| Formula | Symmetry | Case | Theory | Remark | Result |
|---|---|---|---|---|---|
| the aqueous cleavage of the Si-O bond of Si(CH3)3-OSi(OH)3 (a cluster model of a silylated oxide or low-k film) by acetic acid | - | 3 further explicit waters, etchant at 1 mol/L, associative path | r2SCAN-D4/SMD//B3LYP-D4 | this method missed its lab check; the change with temperature is unreliable | decadic logarithm of the Eyring–Polanyi rate per bond in s⁻¹ at 80 °C with etchant at 1 mol dm⁻³ -5.9 |
| monoclinic HfO₂ | No. 14 | Sn(Hf), spin-polarized, total moment 0 μB at charge state 0 and 1 μB at charge state -1 | HSE | one charge is never the lowest (negative U) | trap level Et − Ev (0/−1) 4.79 eV; trap depth Ec − Et (0/−1) 0.93 eV |
| isolated system of one neutral palladium atom and one neutral osmium atom | - | lowest electronic state found, interaction energy divided by the bare nuclear Coulomb repulsion | scalar-relativistic r2SCAN | not checked against measurements | screening function χ at an internuclear separation of 0.9 Å 0.00732; screening function χ at an internuclear separation of 1 Å 0.00489 |
| adsorbed MoI₄ + adsorbed Si → adsorbed MoI₃ + adsorbed SiI on Si-terminated tetragonal MoSi₂(112) | - | - | harmonic transition-state theory on RPBE//rev-vdW-DF2 | a lower path, on which other bonds change too, may exist | base-10 logarithm of the per-site forward rate constant in s⁻¹ at 200 °C and unit coverages 2.3; base-10 logarithm of the per-site forward rate constant in s⁻¹ at 300 °C and unit coverages 4.1; base-10 logarithm of the per-site forward rate constant in s⁻¹ at 400 °C and unit coverages 5.3 |
| AlN | No. 186 | wurtzite phase, under pure shear stress on the (101̄0) plane in the [1̄21̄0] direction | r²SCAN | - | E_strain at shear strain γ = 21% 164.0 meV/atom; E_strain at shear strain γ = 22.8% 187.2 meV/atom; E_strain at shear strain γ = 24.5% 209.5 meV/atom; E_strain at shear strain γ = 26.2% 231.7 meV/atom; E_strain at shear strain γ = 28% 253.0 meV/atom |
| wurtzite BeO | P63mc | vacancy of Be next to a vacancy of O, in its lowest form at each charge | DD-r2SCAN | not checked against measurements | trap level Et − Ev (0/−1) 6.62 eV; pressure coefficient of ε(0/-1) − EV -14 meV/GPa; pressure dependence of the (0/-1) level depth below EC, d(EC − ET)/dP 65 meV/GPa |
| amorphous-phase In₂O₃ | - | In atom (bonded to 5 O; 3.05 Å from the defect) at interstitial H (charge +1; as a hydroxyl; nearest metals In at 2.7 Å, In at 2.7 Å, In at 2.8 Å, In at 3.1 Å and In at 3.3 Å) | LAK on r2SCAN geometries | such values missed their lab check, which had only other elements; a learned potential made the glass; includes a lasting rearrangement of the glass | C_Q(¹¹⁵In) -191 MHz |
| tetragonal NbRu | - | relaxed using the r2SCAN functional | r²SCAN | the lattice has imaginary phonons at 295 K in one or more functionals | average carrier speed at the Fermi level 5.68 ×10⁵ m/s |
| Ag at the Σ9 (221)[1-10] symmetric tilt grain boundary in bcc Mo | - | substituting for Mo 2.3 Å from the boundary plane, one solute atom per 0.89 nm² | r²SCAN | this method missed its lab check | segregation energy relative to a substitutional site in bulk Mo (negative = favorable segregation) -0.86 eV |
| an isolated pair of neutral Ne and W atoms | - | lowest electronic state found, relative to the separate atoms | scalar-relativistic MP2 | not checked against measurements; lacks spin-orbit coupling, which matters here | two-body interaction energy at 0.8 Å separation 193.5 eV; two-body interaction energy at 0.9 Å separation 119.7 eV; two-body interaction energy at 1 Å separation 76.48 eV; two-body interaction energy at 1.1 Å separation 49.69 eV; two-body interaction energy at 1.2 Å separation 32.76 eV; two-body interaction energy at 1.3 Å separation 21.66 eV |
| H-passivated Si(001)-(2×1) with +1.5% biaxial in-plane strain | - | reaction Sn (second layer) + Si (top layer) → Sn (top layer) + Si (second layer) (direct exchange between the top two layers; the two bonded atoms swap places directly, with no adatom or vacancy to help), A = 2.44 nm² per surface cell | HSE06-D3(BJ)//r2SCAN+rVV10 with a ωB97M-V cluster correction | not checked against measurements | activation barrier 3.21 eV; barrier for the reverse reaction 3.05 eV |
| a Ge vacancy near the interface of pseudomorphic Si0.75Ge0.25 on Si(001) | - | 7.6 Å into the Si0.75Ge0.25 from interface 1, at a site bonded to 2 Ge + 2 Si | HSE | one site in one model; one charge is only metastable; this method missed its lab check | thermodynamic transition level ε(+1/0) relative to the Si valence band maximum 0.15 eV; (+1/0) charge transition level below the CBM of Si 0.97 eV |
| bare Cu(111) versus methylated amorphous SiO2 (a model of SiOCH), with 2.8 Si-CH3 and 1.4 OH per nm² | - | initial uptake of RuO4 after the inhibitor hexafluoroacetylacetone (enol) (100 Pa; a full layer wherever it stays), precursor at 10 Pa | transition-state theory on rev-vdW-DF2//r2SCAN+rVV10 (no better than guessing on published processes) | this method missed its lab check on sticking probabilities; first steps on ideal surfaces, not a film's selectivity; one patch of a glass that a learned potential made; the slab may have a lower form; this approach missed its lab check on selectivity; uptake on Cu(111) may be too high; uptake on SiOCH may be too low | log10[uptake rate on Cu(111) / uptake rate on SiOCH] at 150 °C 13.8; log10[uptake rate on Cu(111) / uptake rate on SiOCH] at 250 °C 11.9; log10[uptake rate on Cu(111) / uptake rate on SiOCH] at 350 °C 10.6 |
| OSG (SiCOH) with a Si-CH₂-Si to Si-O-Si ratio of 1:3 (Si₃₂C₁₆O₄₈H₃₂ cell) | - | one NH3 molecule | transition-state theory on r2SCAN on r2SCAN+rVV10 geometries | not checked against measurements; the glass is a bond-switching model; may hold only below about 10^4 Pa; uncertain by an order of magnitude or more; a real film may be far more permeable; in some cells a lower path may be missing, or the top is approximate, as no saddle converged, or what the saddle joins is unconfirmed | common logarithm of the infinite-dilution permeability in mol m⁻¹ s⁻¹ Pa⁻¹ at T = 25 °C (median of 5 supercells) -24.9 |
| zircon-type HfSiO₄ | - | Ge(Hf), charge -1, spin 1/2, about C2v symmetry, nucleus: O with 1 Si at 1.60 Å and 1 Hf at 2.01 Å, 2.64 Å from the atom with the most spin, mean of 2 alike | PBEsol on HSE06 geometries | this charge is never the stable one | ¹⁷O Fermi contact term -6.86 MHz; anisotropic ¹⁷O hyperfine coupling constant b (A∥ = a + 2b) -4.32 MHz; ¹⁷O quadrupole coupling constant -3.07 MHz; atomic spin population (Voronoi partitioning) 0.031 electrons |
| α-quartz SiO₂ | No. 154 | Re(Si) | DD-RSH-CAM | - | nearest-neighbour Re–O distance, charge state 0 1.84 angstrom; off-center displacement of Re (charge state 0) 0.02 angstrom; nearest-neighbour Re–O distance, charge state -1 1.96 angstrom; off-center displacement of Re (charge state -1) 0.15 angstrom; nearest-neighbour Re–O distance, charge state -2 1.84 angstrom; off-center displacement of Re (charge state -2) 0.75 angstrom |